DFT results

Rb2S3 (Cmc21), (100) surface, 11.3 Å film by HSE06@PBE -> computed minimum direct band gap 2.411 eV
orthorhombic Ge₂Mg₆Si (Immm, no. 71) by PBE+D3(BJ) -> cell volume per atom 21.2 Å³ per atom
triclinic Cd₈S₃Se₅Te₄Zn₄ (P1, no. 1) by PET-MAD-S 1.6 (machine-learned potential) -> cell volume per atom 27.8 Å³ per atom
monoclinic BaLa₂O₆Zr(001) slab (P2₁/c, no. 14), film 9.0 angstroms in thickness by PBEsol -> surface energy γ 0.78 J m-2
3R-MoSe₂, 2D slab, 1-layer by rev-vdW-DF2 -> E_vac − E_VBM 5.54 eV
CoCu (P-6m2), (11-20) surface, 4.9 Å film by PW91 (remark: doubtful) -> spin polarization ratio near the Fermi energy -64.50 %
monoclinic Li₃PS₃Se (Cm, no. 8), Br substituting for Se, site fraction 1/8 by HSE06 -> computed E_gap (HOMO-LUMO) 1.617 eV, total magnetic moment per cell 1 μB, maximum spin magnetic moment on a single atom 0.280 μB
lonsdaleite Ge(112̄0) slab, hydrogen-terminated film, 10.0 Å thick by rSCAN -> E_vac − E_CBM 3.37 eV